Within r²SCAN on HSE06 geometries, the Ti_Hf-V_O associate in ferroelectric orthorhombic HfO₂ (defect charge -2, spin quantum number 1, O lattice site coordinated to 4 Hf, ⟨d⟩ = 2.18 Å, point symmetry approx. C1) (remark: the electron may be partly the host's own) is found to have a summed spin population Σρ(Hf) of 0.18 electrons, a summed spin population Σρ(O) of 0.27 electrons and a summed spin population Σρ(Ti) of 1.55 electrons.